Calculated properties

1. HfThI8 (I-4m2, no. 119): PBEsol hole effective mass (harmonic mean over directions) 0.545 mₑ, G_VRH 17.56 GPa, aggregate Young's modulus Y (VRH) 44.46 GPa, elastic stiffness coefficient c11 88.84 GPa, elastic stiffness coefficient c12 13.74 GPa
2. PdSe2Br2Cl4 (P-1, no. 2), pressurized to 4 GPa: PET-OMAD-S+D3(BJ) (machine-learned potential) volume 22 Å³/atom
3. CsZnI3 (Cmc21, no. 36): LDA (remark: doubtful: it includes the strain energy of another functional's geometry) ΔH_f -1.3 eV/atom
4. Al4PAs2Sb (P-42m, no. 111), +2.4% axial strain in the [110] direction: GAM strain-induced change in total energy 4.275 meV atom⁻¹, uniaxial stress (tension positive) 2.347 GPa
5. Al2Se2Te (I41md, no. 109), -4.5% axial strain in the [100] direction: PBEsol static k value 9
6. InGa2As3 (P63mc, no. 186): PBEsol minimum optical phonon frequency ω_min at the Γ point (imaginary modes negative) 30.97 cm-1, directionally averaged lattice thermal conductivity κ_L at 300 K 14.89 W m-1 K-1, 300 K lattice thermal conductivity (LTC) transverse to the c axis 16.64 W m-1 K-1, average lattice thermal conductivity of the isotopically pure crystal at 300 K 15.01 W m-1 K-1
7. NiPt2Cu (Pmmm, no. 47): r2SCAN (remark: without LO-TO splitting) top zone-centre optical mode 234 cm-1
8. PtPd3 (R-3m, no. 166): HSE06 volume 15 Å³/atom
9. Zr6PtSb2 (P-62m, no. 189), +3.6% biaxial strain parallel to (11-20), zero out-of-plane strain: SevenNet-l3i5 (machine-learned potential) (remark: without LO-TO splitting) top zone-centre optical mode 185 cm-1
10. GdFe2 (Fd-3m, no. 227): PBEsol (remark: not the ground state) calculated band gap 0.0 eV
11. Mn3AuN (P-4m2): PBEsol+DMFT calculated band gap 0.0 eV
12. SrNiSi2 (R-3m): r2SCAN+rVV10 average DOS within approximately ±0.2 eV of the Fermi level 0.299 states/eV per atom, avg. Fermi velocity v_F 6.549 10⁵ m/s, polarization-averaged intraband plasma energy 4.535 eV, in-plane Drude plasma frequency 5.034 eV, c-axis Drude plasma frequency 3.322 eV, direction-averaged ρλ 17.61 10⁻¹⁶ Ω m²